Computed values

- NaYbSe$_2$ [P6$_3$/mmc, no. 194]: PET-OMat-S (machine-learned potential) second-order elastic constant C$_{44}$ 9.61 GPa, Poisson's ratio (Hill) 0.296, speed of sound (longitudinal, polycrystalline) 3.417 km s⁻¹, transverse sound velocity v$_t$ of the polycrystalline aggregate 1.840 km s⁻¹, Debye temperature (elastic) 207.3 K
- GeSe [I4/mmm, no. 139]: TASK median optical excitation energy 1.867 eV
- CuRhNi$_2$Al$_2$ [Amm2, no. 38]: v2-sregTM N(E) within ~0.2 eV of E$_F$ 0.481 states/eV per atom
- CuCrTe$_2$ [Cm, no. 8]: DFT (r2SCAN) (remark: not the ground state) V/N 24 Å³ per atom
- Ag$_8$CuSn$_3$ [P3m1, no. 156]: DFT (PBEsol) (remark: without LO-TO splitting) highest Γ-point phonon frequency 210 cm-1
- Ba5SrTi4O14 [Amm2], at 4.5 GPa: r²SCAN-L electron effective mass 0.67 m_0
- La$_2$NiPdZn [Imm2, no. 44]: optB86b-vdW N(E) within ~0.2 eV of E$_F$ 0.810 states/eV per atom
- ordered Ge$_{1.5}$Si$_{1.5}$N$_4$ [R3, no. 146], -3% [0001] uniaxial strain: PET-MAD-S 1.6 (machine-learned potential) V/N 10 Å³ per atom
- SrLaCd$_2$Si$_2$ [Pmma, no. 51]: DFT (r2SCAN) E$_{form}$ -0.5 eV/atom
- Mg$_3$BN$_3$ [P4/mmm, no. 123]: WC E$_{form}$ -1.0 eV/atom
- MnCu$_4$Hg$_5$ [P4/mmm, no. 123]: rSCAN net magnetization 0.4 μB per atom
- SiC [I$\bar{4}$, no. 82]: vdW-DF hole effective mass m$_h$* harmonically averaged over directions 0.509 m_0; vs lab value: SiC (6H, P63mc): hole mass 1 m_e (p-type, Hall measurements)
- TlCu2BiCl6 [R-3]: MS-PBEl (remark: doubtful: it includes the strain energy of another functional's geometry) E$_{form}$ -0.7 eV/atom
- V$_3$Nb$_3$Ge$_2$Si [P$\bar{6}$2m, no. 189], spins antiparallel between neighbouring (0001) planes: DFT (r2SCAN) unit-cell parameter a 6.803 angstrom, c-axis length 3.412 angstrom, density ρ 7.346 g/cm3, mean nearest-neighbour (NN) spacing 2.546 angstrom
- Pb$_3$CdSnS$_5$ [R3m, no. 160]: DFT (PBEsol) V/N 24 Å³ per atom
- AsS$_2$ [C2/m, no. 12]: optPBE-vdW hole effective mass m$_h$* harmonically averaged over directions 0.340 m_0
- GaNbF$_8$ [Amm2, no. 38], at the lattice parameters of InNbF$_8$: HSE06+D3 calculated electronic band gap 5.7 eV
- CsPtO6I [P312]: DFT (PBEsol) K$_0$ 56 GPa
- Y$_2$S$_2$Te [P$\bar{3}$m1, no. 164]: PBEsol+SOC hole effective mass m$_h$* harmonically averaged over directions 0.348 m_0
- RuPt2AgCu4 [R-3m]: DFT (PBEsol) V/N 13 Å³ per atom
- RbLiWO4 [P63]: B1WC calculated electronic band gap 6.3 eV
- rock-salt ScSe [Fm$\bar{3}$m, no. 225]: WC N(E) within ~0.2 eV of E$_F$ 0.599 states/eV per atom, mean carrier speed at the Fermi energy 6.627 10⁵ m/s
- Cu$_2$SiSe$_3$ [P2$_1$/c, no. 14], (001) biaxial strain, ε = -0.75%: hybrid DFT (HSE06) calculated smallest direct gap 2.022 eV
- CBr$_4$N$_2$S$_3$ [Pna2$_1$, no. 33], external pressure of 1 GPa: r²SCAN+D4 calculated smallest direct gap 1.454 eV